Computed values

Q: What does r2SCAN+rVV10 give for TlHgBr₃ [P2₁/m, No. 11]?
A: The ΔH_f is -0.70 eV/atom.

Q: What does r2SCAN+rVV10 give for KTl2BS3 [P21/m]?
A: The ΔH_f is -0.76 eV/atom.

Q: What does r2SCAN+U+rVV10 give for Rb₂CrI₂Cl₂ [Cmce, No. 64]?
A: The ΔH_f is -1.60 eV/atom.

Task: estimate the r2SCAN result for BiInO₄ [Cmmm, No. 65].
Answer: ΔH_f -1.30 eV/atom

Task: estimate the r2SCAN result for Mg3CrN3 [P63/mmc].
Answer: ΔH_f -0.78 eV/atom

Q: What does r2SCAN+rVV10 give for Sr2AuAs [Fm-3m]?
A: The ΔH_f is -1.10 eV/atom.

Q: What does r2SCAN give for Li3Ca2OsO6 [C2/m]?
A: The ΔH_f is -2.25 eV/atom.

Q: What does r2SCAN give for Rb2K5Au3O2 [I4/mmm]?
A: The ΔH_f is -0.73 eV/atom.